DFT results

crystal & symmetry & functional & Voigt–Reuss–Hill shear modulus [GPa] & VRH Young's modulus [GPa] & stiffness matrix element C11 [GPa] & stiffness matrix element C12 [GPa] & stiffness matrix element C13 [GPa] & stiffness matrix element C33 [GPa] \\
\hline
Al$_{2}$ZnAgY & I4mm & PET-MAD-S 1.6 (machine-learned potential) & 35.49 & 93.31 & 121.1 & 51.25 & 75.65 & 109.0 \\